{"compound": "PbC₂NH₈I₂Br", "space_group": "P1, no. 1", "method": "optB86b-vdW", "theoretical density [g/cc]": 3.94, "decomposition energy (negative if stable) [meV/atom]": 48}